First-principles data

[BLYP] Nb2MoN3 (I4/mmm, #139): N(E) within ~0.2 eV of EF = 0.569 states/eV per atom
[GGA-PBEsol] Fe5RuPd4 (Cmmm, #65), -1% biaxial strain in the (100) plane: volume per atom = 12.8 Å³ per atom